[r²SCAN+rVV10] Cmcm Zr3AlN(001) on F-43m SiC(110) (remark: this method failed a lab check: work of separation): work of separation = 3.38 J/m²
[r²SCAN+rVV10] PtCoO₂ (0001) [R3̄m]/TiSi₂ (010) [Fddd] interface: work of separation = 6.22 J/m², shortest distance across = 2.26 Å, contact potential = 0.708 eV
[r²SCAN+rVV10] Si (100) [Fd3̄m]/Te (101̄0) [P3₁21] interface: work of separation = 1.19 J/m², shortest distance across = 2.53 Å, interface dipole = -0.209 eV
[r²SCAN+rVV10] Fm-3m TiC(100) on P63/mmc Ru(10-10): work of separation = 3.89 J/m², shortest distance across = 1.99 Å, contact potential = -0.226 eV
[r²SCAN+rVV10] W (110) [Im3̄m]/NiAs (101̄0) [P6₃/mmc] interface: work of separation = 3.28 J/m², shortest distance across = 2.48 Å, contact potential = -0.0171 eV
[r²SCAN+rVV10] Pt (110) [Fm3̄m]/Tl₂PtCl₆ (110) [Fm3̄m] interface (remark: this method failed a lab check: work of separation): work of separation = 0.843 J/m²
[r²SCAN+rVV10] P-3m1 MgCl2(0001) on R-3m Al4C3(0001): work of separation = 0.231 J/m², shortest distance across = 3.34 Å, interface dipole = -0.210 eV
[r²SCAN+rVV10] In (101) [I4/mmm]/CoCr₂O₄ (111) [Fd3̄m] interface (remark: this method failed a lab check: work of separation): work of separation = 1.32 J/m²
[r²SCAN+rVV10] BeTe (110) [F4̄3m]/CaMg₂As₂ (101̄1) [P3̄m1] interface: work of separation = 0.271 J/m², shortest distance across = 2.36 Å, interface dipole = 0.335 eV
[r²SCAN+rVV10] PrH₂ (111) [Fm3̄m]/Lu₂SiO₅ (101̄) [C2/c] interface (remark: this method failed a lab check: work of separation): work of separation = 1.02 J/m²
[r²SCAN+rVV10] KTaO₃ (100) [Pm3̄m]/CaSnO₃ (010) [Pnma] interface: work of separation = 1.15 J/m², shortest distance across = 2.11 Å, interface dipole = -2.62 eV
[r²SCAN+rVV10] Fm-3m RbCl(100) on I-42d AgGaTe2(101): work of separation = 0.185 J/m², shortest distance across = 2.69 Å, interface dipole = -0.712 eV
[r²SCAN+rVV10] NiSi (001) [Pnma]/CaWO₄ (001) [I4₁/a] interface (remark: this method failed a lab check: work of separation): work of separation = 0.796 J/m²
[r²SCAN+rVV10] BN (0001) [P6₃/mmc]/AlSb (111)B [F4̄3m] interface, fit 2: work of separation = 0.324 J/m², shortest distance across = 2.31 Å, interface dipole = -1.38 eV
[r²SCAN+rVV10] NiSi₂ (110) [Fm3̄m]/In₄Sn₃O₁₂ (001) [P1̄] interface, fit 2 (remark: this method failed a lab check: work of separation): work of separation = 1.70 J/m²
[r²SCAN+rVV10] Pbcn Mo2C(101) on Pnma MoO3(100) (remark: this method failed a lab check: work of separation): work of separation = 2.52 J/m²
[r²SCAN+rVV10] SrS (100) [Fm3̄m]/SrZrO₃ (100) [Pm3̄m] interface, fit 3: work of separation = 0.821 J/m², shortest distance across = 2.55 Å, interface dipole = -0.232 eV
[r²SCAN+rVV10] P63/mmc Ru(10-10) on R-3m CuAlO2(01-12) (remark: this method failed a lab check: work of separation): work of separation = 1.63 J/m²
[r²SCAN+rVV10] Ta (110) [Im3̄m]/MoP (101̄1) [P6̄m2] interface, fit 4: work of separation = 4.85 J/m², shortest distance across = 2.50 Å, contact potential = 0.575 eV
[r²SCAN+rVV10] InGaN₂ (110) [Pmc2₁] [wurtzite (10-10)]/YCuO₂ (101̄0) [P6₃/mmc] interface: work of separation = 1.17 J/m², shortest distance across = 2.32 Å, interface dipole = -0.0667 eV
[r²SCAN+rVV10] NaBr (110) [Fm3̄m]/InGaAs₂ (112) [P4̄m2] [zincblende (110)] interface, fit 3: work of separation = 0.607 J/m², shortest distance across = 2.75 Å, interface dipole = -0.896 eV
[r²SCAN+rVV10] K (110) [Im3̄m]/BeO (112̄0) [P6₃mc] interface (remark: this method failed a lab check: work of separation): work of separation = 0.172 J/m²
[r²SCAN+rVV10] GeTe (100) [Fm3̄m]/GaSb (110) [F4̄3m] interface: work of separation = 0.466 J/m², shortest distance across = 2.56 Å, interface dipole = -0.183 eV
[r²SCAN+rVV10] Ti₃Se₄ (101̄0) [P6₃/m]/NaBr (110) [Fm3̄m] interface, fit 2 (remark: this method failed a lab check: work of separation): work of separation = 0.562 J/m²